DFT results

CsAgAu2Se2 (space group C2/c)
functional: PBEsol+D3(BJ)
remark: doubtful: it includes the strain energy of another functional's geometry
total energy with respect to the C2/m configuration with 67% unlike-atom pairs: -5.860 meV/atom